crystal; symmetry; system; method; remark; result
quartz (SiO₂); P3₂21, No. 154; V(O)–B(Si) complex, q = 0, S = 1/2, approximately C1 symmetry; HSE06 hybrid DFT; -; "summed spin population Σρ(B) 0.02 electrons; summed spin population Σρ(O) 0.26 electrons; summed spin population Σρ(Si) 0.72 electrons"
amorphous phase of InGaZnO₄ (3 K/ps quench); -; "O atom (bonded to 2 In, 1 Ga and 1 Zn; 2.83 Å from the defect) at an O vacancy holding one H (charge +1; as H on metal; the missing O was bonded to 1 In and 2 Ga; nearest metals Ga at 1.5 Å, Ga at 2.0 Å, In at 2.5 Å, In at 3.2 Å and Ga at 3.6 Å)"; r2SCAN meta-GGA; "such values missed their lab check; a learned potential made the glass; includes a lasting rearrangement of the glass; the sign means little, as η is near 1"; "oxygen-17 quadrupolar coupling C_Q 2.34 MHz; electric-field-gradient (EFG) asymmetry η 0.91"